Simulation summary

[HISS] IrNi2Sb6 (space group P-31m, no. 162): computed electronic band gap = 0.00 eV
[HISS] BaAgSF (space group P4/nmm, no. 129): computed electronic band gap = 2.98 eV
[HSE] (1 1 0)-oriented Pt3Au surface (space group Pmmm, no. 47), 4.6 Å film (remark: doubtful): DOS within ~0.2 eV of EF = 0.842 states/eV per atom
[LAK] NaBeSb (space group P6_3/mmc, no. 194), substitutional Ge on the Sb site (Ge_Sb), 1 in 8 (remark: doubtful: the moment doesn't fit the electron count, so bands are partly filled on this k-mesh): M_tot per cell = 0.552 Bohr magnetons, largest atomic spin magnetic moment = 0.100 Bohr magnetons
[r²SCAN] (0 1 0)-oriented Cd3S2Se surface (space group Fdd2, no. 43), 6.3 Å film: CBM depth below vacuum = 3.96 eV
[MS-B86bl] Ni2GeO4 (nickel orthogermanate) (space group Fd-3m, no. 227), substitutional Cl on the O site (Cl_O), 1 in 32 (remark: doubtful: it includes the strain energy of another functional's geometry): substitution energy E_sub = 3.60 eV
[r²SCAN] Ta4InSe4S4 (space group F-43m, no. 216): ΔHf = -1.02 eV per atom
[PET-OMat-S (machine-learned potential)] AuSn3Sb2 (space group I4/mmm, no. 139), neutral Sb vacancy (V_Sb), 30-atom cell, from the pure elements: ΔEf = 0.32 eV